amorphous Ga-Zn oxide (Ga:Zn = 5:1), Ga atom (neighbours O at 1.83, 1.86 and 1.88 Å; H at 1.56 Å; nearest metal Ga at 3.19 Å; 1.56 Å from the defect) at an O vacancy holding one H (charge +1; as H on metal; the missing O was bonded to 3 Ga; nearest metals Ga at 1.7 Å, Ga at 2.3 Å, Ga at 2.5 Å, Ga at 2.9 Å and Ga at 3.3 Å) / r²SCAN (remark: such values missed their lab check; a learned potential made the glass) / quadrupole coupling C_Q of ⁷¹Ga -17.8 MHz / field-gradient asymmetry η 0.34
Si3N4 on the polar faces of Al0.25Ga0.75N, Si atom (bonded to 4 N at 1.64 to 1.81 Å; 1.6 Å from the defect's centre; 4.3 Å into the amorphous Si3N4 from the interface at the N face (000-1) of Al0.25Ga0.75N) at an N dangling bond (backed by two Si) (charge -1; 3.5 Å into the amorphous Si3N4 from the interface at the N face (000-1) of Al0.25Ga0.75N) in a stack / HSE (remark: one small model of the interface) / intrinsic-atomic-orbital (IAO) charge of Si (ground state) 1.44 e
reaction RhCp(CO)2* → Rh(CO)2* + (Cp)* on Rh(211) precovered with 1.7 (Cp) per nm², slab cell with a surface area of 1.78 nm² / rev-vdW-DF2 (remark: this method missed its lab check on clean surfaces' barriers; the layer rearranges into a higher form than its reference, and a lower one may exist; the search may have missed a lower arrangement of the layer) / energy of the transition state relative to the gas-phase reactant -3.69 eV
4H-SiC in P63mc, Mg on Si's site, 4H polytype, charge 0, C3v symmetry, atom: the defect's Mg, with 4 C as neighbours / r²SCAN / single-atom (Einstein) wavenumber (stiffest axis, with all other atoms held) 371 cm-1 / single-atom (Einstein) wavenumber (middle axis, with all other atoms held) 333 cm-1 / single-atom (Einstein) wavenumber (softest axis, with all other atoms held) 326 cm-1
aluminum nitride (AlN), Y substitutional on Al complexed with an Al monovacancy, charge 0, spin 3/2, about Cs symmetry, nucleus: N with 2 Al at 1.82 Å and 1 Y at 2.16 Å, 3.29 Å from the atom with the most spin / HSE / principal ¹⁴N hyperfine value (smallest in size) -3.60 MHz / principal ¹⁴N hyperfine value (middle in size) -3.70 MHz / principal ¹⁴N hyperfine value (largest in size) 31.1 MHz / core-polarization part of the isotropic ¹⁴N hyperfine coupling -11.5 MHz
bixbyite indium oxide in #206, Si substitutional on In complexed with an O interstitial, defect charge +2, C1 point symmetry / r²SCAN / bond length O-O (at the defect) 1.366 Å / mean distance from Si to 3 O neighbours (for the defect's Si) 1.762 Å / net spin moment 1 μB
bimolecular gas-phase exchange AlH2(C2H5) + BH3 → AlH3 + BH2CH2CH3 / CCSD(T)//ωB97X-D3(BJ) (remark: not checked against measurements) / reaction enthalpy at 298 K -19.1 kJ/mol
amorphous In-Zn oxide (In:Zn = 1:3), O atom (bonded to 2 In and 1 Zn at 1.93 to 2.12 Å), defect-free, quenched sample 5 / r²SCAN with semicore states (remark: such values missed their lab check; a learned potential made the glass) / quadrupole coupling C_Q of ¹⁷O 4.66 MHz
β-Si3N4(0001) surface terminated with 6.0 OH and 6.0 NH per nm², band of the bend of NH bonded to two Si (the higher in wavenumber of 2 such; one mode per cell) at the reacting site before the step O-H* + SiMe3(NMe2) → O-SiMe3* + HNMe2, 1.5 nm² per periodic cell / GGA-PBEsol (remark: such values missed their lab check in r2SCAN+rVV10) / harmonic wavenumber 1164 cm-1
gallium nitride (GaN), Fe substitutional on Ga complexed with a Si substitutional on Ga, charge +1, spin 5/2, about C1 symmetry, nucleus: Ga with 4 N at 1.94 to 1.96 Å, 3.2 Å from the atom with the most spin / r²SCAN on HSE06 geometries (remark: the sign means little, as η is near 1) / quadrupole coupling eQVzz/h of ⁶⁹Ga 3.21 MHz
reaction Al(N(CH3)2)Cl2* → AlCl2* + N(CH3)2* on Al/Cu-terminated η2-CuAl(001) (axes b < c < a) / harmonic transition-state theory on r²SCAN+rVV10//rev-vdW-DF2 (remark: the same calculation in rev-vdW-DF2 missed its lab check on barriers) / log10 of the forward rate constant in s⁻¹ (200 °C) -0.3 / log10 of the forward rate constant in s⁻¹ (300 °C) 2.2 / log10 of the forward rate constant in s⁻¹ (400 °C) 3.9 / log10 of the backward rate constant in s⁻¹ (300 °C, per site at unit coverages) 9.1 / log10 of the reaction probability per collision from the gas (300 °C) 0.0
silicon (Si), substitutional Bi dopant complexed with a substitutional Pt dopant, charge 0, spin 1/2, about Cs symmetry, nucleus: Bi with 3 Si at 2.62 to 2.63 Å and 1 Pt at 2.65 Å, part of the defect, 2.65 Å from the atom with the most spin / DD-PBE0 on HSE06 geometries (remark: the ground state is unsure) / net spin on the atom (in its Voronoi cell) 0.128 electrons
solid Mo(iPr-amd)(C3H7N)Cl3 (C3H7N has SMILES CC(C)[N-2]), molecular crystal, space group P21/c, 8 formula units per primitive cell, hypothetical packing copied from the W analogue, an ordered model of a disordered crystal / r²SCAN-D4//rev-vdW-DF2 (remark: the same calculation in rev-vdW-DF2 missed its lab check on differences between like compounds) / static sublimation energy (no vibrations) 119.6 kJ/mol / sublimation enthalpy at 298 K (estimated as the static energy minus 2RT) 114.6 kJ/mol / D4 dispersion part of the static sublimation energy 66.0 kJ/mol
gaseous SiH(OMe), name: hydrido(methoxo)silicon / binary-encounter-Bethe (BEB) theory on G0W0 levels//ωB97X-D3(BJ) (remark: not checked against measurements) / electron energy at the peak of the ionization cross section 70 eV
amorphous mixed oxide of indium, gallium and zinc in the atomic proportions 1:1:2, undefected / r²SCAN (remark: such values missed their lab check, which had only other elements; a learned potential made the glass) / mean size of the quadrupole coupling C_Q of ¹¹⁵In (mean over 8 quenched samples) 208 MHz / mean size of the quadrupole coupling C_Q of ¹¹⁵In (lowest of 8 quenched samples) 199 MHz / mean size of the quadrupole coupling C_Q of ¹¹⁵In (highest of 8 quenched samples) 224 MHz / scatter (1σ) of the mean size of the quadrupole coupling C_Q of ¹¹⁵In (over 8 quenched samples) 9 MHz
P diffusion toward the bulk at the Si/Ti-terminated (131) face of TiSi2 in the C54 phase, axes a < b < c, 1.4 P atoms/nm², from its most stable site up to 2.15 Å deep to that 2.15 to 4.3 Å deep / rev-vdW-DF2 (remark: not checked against measurements; a host atom moved far off its site; metastable, as a structure with a displaced host atom lies over 1 eV lower; the saddle leads to a state with a displaced host atom; not the effective barrier, as the route passes a lower minimum that would trap the atom) / energy of the saddle point relative to the starting site (without zero-point energy) 0.45 eV